Q: What does r2SCAN+D3(BJ) give for Pt2 S1 Se5 Zr1 [P3m1]?
A: The ρ is 7.593 g/cm³, the average nearest-neighbor distance ⟨dNN⟩ is 2.546 Å, the lattice parameter a is 3.707 Å, the c-axis lattice parameter is 16.69 Å and the average of the 6 shortest interatomic distances from the Zr site is 2.675 Å.

Task: estimate the WC result for RhPdO2 [R-3m] (-2.4% uniaxial strain along [0001]).
Answer: electronic DOS in a window of about ±0.2 eV centered on the Fermi energy 0.181 states/eV per atom and mean magnitude of the group velocity on the Fermi surface 4.896 10⁵ m/s

Q: What does r2SCAN give for Ge7 Se6 Te1 [C2/m]?
A: The atomic volume is 22.8 Å^3/atom.

Q: What does SevenNet-0 (machine-learned potential) give for PtIrGeSi [Pm] (remark: without LO-TO splitting)?
A: The highest phonon wavenumber at q = 0 (without LO–TO splitting) is 342 cm⁻¹.

Q: What does PBEsol give for Ga1 Si1 Zr6 [P-6m2]?
A: The optical reflectance for 589 nm light is 57.36 %, the n(589 nm) is 3.356, the k (589 nm) is 3.537, the n(193 nm) is 1.478 and the k (193 nm) is 2.592.

Task: estimate the r2SCAN result for Pd2AuSn [P4/mmm] (remark: without LO-TO splitting).
Answer: highest phonon wavenumber at q = 0 (without LO–TO splitting) 170 cm⁻¹

Task: estimate the PET-OMat-S (machine-learned potential) result for Cr1 Ti1 V2 [P4/mmm] (remark: without LO-TO splitting).
Answer: highest phonon wavenumber at q = 0 (without LO–TO splitting) 275 cm⁻¹

Task: estimate the MACE-MPA-0+D3(BJ) (machine-learned potential) result for Cs2 Cu2 Hf1 Se4 [C2].
Answer: Voigt–Reuss–Hill shear modulus 13.66 GPa, E_VRH 34.78 GPa, largest normal-mode wavenumber at the simulation cell's Brillouin-zone center 255.3 cm⁻¹, energy difference ΔE with respect to the C222 arrangement having 100% dissimilar-atom pairs 101.7 meV per atom, Hill-averaged Poisson ratio 0.273 and longitudinal wave speed cL in a polycrystal 2.744 km s⁻¹

Task: estimate the HSE06 result for Cu1 Ni1 Pt1 [P3m1] (remark: doubtful).
Answer: heat of formation -0.10 eV per atom

Task: estimate the r2SCAN+D3(BJ) result for Cd5 S3 Se3 Zn1 [P3m1].
Answer: atomic volume 25.7 Å^3/atom

Q: What does MACE-MPA-0 (machine-learned potential) give for Mg1 Pt2 [Fd-3m]?
A: The atomic volume is 17.3 Å^3/atom.

Q: What does r2SCAN give for Pb1 Te7 Zn6 [R3m] (lattice fixed to that of PbCd6Te7)?
A: The computed smallest valence-to-conduction band gap at the same k-point is 0.530 eV.